{"formula": "GaCu₂Sr", "sg": "R-3m, rhombohedral", "xc": "LAK", "remark": "not checked against measurements", "product ρλ of resistivity and mean free path (constant mean free path, along a) [×10⁻¹⁶ Ω m²]": 9.08, "product ρλ of resistivity and mean free path (constant mean free path, along c) [×10⁻¹⁶ Ω m²]": 52.8, "product ρλ of resistivity and mean free path (constant mean free path, averaged over directions) [×10⁻¹⁶ Ω m²]": 12.5}
{"formula": "amorphous In-Ga-Zn-O (In:Ga:Zn = 1:3:2)", "case": "O atom (bonded to 1 In and 2 Ga; 3.28 Å from the defect) at interstitial H (charge -1; as H on metal; nearest metals Ga at 1.6 Å, Ga at 2.4 Å, Zn at 2.4 Å, Ga at 2.8 Å and Zn at 2.9 Å)", "xc": "r2SCAN meta-GGA", "remark": "not checked against measurements; a learned potential made the glass; usually not the lowest form at this charge; includes a lasting rearrangement of the glass; without the cell's charged background, about 0.2 eV higher per unit of positive charge; with the core hole its sign may differ", "initial-state O 1s binding-energy shift (relative to its element's mean in the defect-free film) [eV]": -0.58, "initial-state O 1s binding-energy shift (relative to the same atom without the defect) [eV]": -0.05}
{"formula": "interstitial H near the interface of orthorhombic Hf0.5Zr0.5O2(100) on amorphous SiO2", "case": "2.7 Å into the amorphous SiO2 from interface 2, bonded to 1 O at charge +1, bonded to 1 Si + 1 Zr at charge -1", "xc": "TASK", "remark": "one site in one model; a metastable level in HSE06; its depth differs with its charge; the same calculation in HSE06 missed its lab check", "transition level above valence band of orthorhombic Hf0.5Zr0.5O2 (0/-1) [eV]": 2.05}
{"formula": "wurtzite Al0.75Sc0.25N with O on 6.25% of the anion sites and compensating vacancies on 2.08% of the cation sites", "case": "(0001) film at +3% biaxial strain, one quasi-random Al35Sc12N45O3 cell", "xc": "r2SCAN+rVV10", "remark": "not checked against measurements", "static permittivity perpendicular to c (at fixed strain)": 9.36, "static permittivity along c (at fixed strain)": 13.13}
{"formula": "a-InZnO (In:Zn = 5:1)", "case": "In atom (bonded to 5 O at 2.01 to 2.20 Å), defect-free, melt-quenched sample 1", "xc": "r2SCAN with semicore states", "remark": "such values missed their lab check, which had only other elements; a learned potential made the glass", "quadrupole coupling C_Q of ¹¹⁵In [MHz]": -209}
{"formula": "wurtzite GaN with Ca on 8.33% of the cation sites and Si on 8.33% of the cation sites", "case": "(0001) film at +2% biaxial strain, one quasi-random Ga40Ca4Si4N48 cell", "xc": "r2SCAN+rVV10", "mean Born effective charge of N (perpendicular to c) [e]": -2.68, "mean Born effective charge of N (along c) [e]": -2.78}
{"formula": "amorphous HfO2 with 6.7 OH per nm²", "case": "reaction Hf(NMe2)4 → HfC8H24N4(H)* (in which the surface's O-H bond parts, with what it took from the surface in brackets; Hf(NMe2)4 = tetrakis(dimethylamido)hafnium) at a full inhibitor layer of ethanethiol (bound by EtSH + OH* → C2H5S* + H2O; 3.3 per nm²), 1.19 nm² cell", "xc": "HSE06-D3(BJ)//r2SCAN+rVV10", "remark": "not checked against measurements; one patch of a glass that a learned potential made", "reaction energy (from the separated reactants to the adsorbed products) [eV]": -1.45}
{"formula": "gaseous Mo(O)H2", "case": "name: dihydridooxomolybdenum", "xc": "binary-encounter-Bethe (BEB) theory on Hartree-Fock orbitals with an ωB97M-V threshold", "remark": "not checked against measurements; Hartree-Fock's electronic state may differ from DFT's", "total electron-impact ionization cross section at 70 eV [Å²]": 6.57, "total electron-impact ionization cross section at 100 eV [Å²]": 6.48, "total electron-impact ionization cross section at 200 eV [Å²]": 5.30, "total electron-impact ionization cross section at 500 eV [Å²]": 3.21, "total electron-impact ionization cross section at 1000 eV [Å²]": 1.97}
{"formula": "amorphous InGaZnO4 of low density (4.75 g/cm³)", "case": "O atom (bonded to 2 Ga and 1 Zn at 1.81 to 1.99 Å), defect-free, quenched sample 6", "xc": "LAK on r2SCAN geometries", "remark": "such values missed their lab check; a learned potential made the glass", "quadrupole coupling C_Q of ¹⁷O [MHz]": 4.49}
{"formula": "sphalerite ZnSe", "case": "Pᵢ center", "xc": "DD-RSH-CAM", "distance from the P atom to its nearest neighbour, Se (charge +3) [Å]": 2.29, "distance from the P atom to its nearest neighbour, Zn (charge +1) [Å]": 2.26, "distance from the P atom to its nearest neighbour, Se (charge 0) [Å]": 2.20, "distance from the P atom to its nearest neighbour, Se (charge -1) [Å]": 2.25}
{"formula": "the reaction CH3CHCH2* → CH3CHCH* + H* on N/Ti-terminated TiN(100)", "xc": "rev-vdW-DF2", "remark": "this method missed its lab check", "activation barrier from the adsorbed reactant [eV]": 1.46, "energy of the transition state relative to the gas-phase reactant [eV]": 0.93}
{"formula": "gas-phase reaction Sb(NH2)3 → Sb(NH2)2 + NH2", "xc": "a collision-limit estimate on ωB97M(2)//PBE0-D3(BJ)", "remark": "not checked against measurements", "log10 of an upper bound on the high-pressure rate constant in s⁻¹ (200 °C)": -14.0, "log10 of an upper bound on the high-pressure rate constant in s⁻¹ (300 °C)": -8.4, "log10 of an upper bound on the high-pressure rate constant in s⁻¹ (400 °C)": -4.4}
{"formula": "Br-covered Cu(111) at a coverage of 1.5 Br atoms/nm², starting from the clean surface", "case": "removal of one surface atom as CuBr(g), cell area 0.66 nm²", "xc": "r2SCAN+rVV10", "remark": "not checked against measurements; an upper bound", "removal energy (at the easiest site found, with any ligands taken from the surface) [eV]": 4.84}
{"formula": "transition state for C diffusion into Si-terminated Mo₃Si(110)", "case": "C coverage 1.5 × 10¹⁴ cm⁻², lowest-energy adsorption site ↔ lowest-energy subsurface site no deeper than 2.15 Å", "xc": "rev-vdW-DF2", "vibrational frequency of C in the fixed host (lower of two modes across the path) [cm⁻¹]": 334, "vibrational frequency of C in the fixed host (higher of two modes across the path) [cm⁻¹]": 757}
{"formula": "NH₃ on AlN(0001) terminated by a 3:1 mix of OH and H₂O on the top Al atoms", "case": "coverage 1.00 per nm², reacted: NH4 (with H from the surface, unbound)", "xc": "HSE06-D3//r2SCAN+rVV10", "remark": "not checked against measurements; the slab has an unscreened polarization field; the surface is metastable, as it has a lower form; other products may be lower", "reactive adsorption energy from the gas (negative if exothermic) [eV]": -0.87}
{"formula": "h-BN on monolayer MoS2", "case": "mean line of the regular S atoms inside the monolayer MoS2 in a stack", "xc": "HSE06 ΔSCF on HSE06+D3(BJ) geometries", "remark": "one small model of the interface", "core-level S 2p3/2 binding energy (from the valence band maximum of monolayer MoS2, calibrated to one measured line) [eV]": 160.79}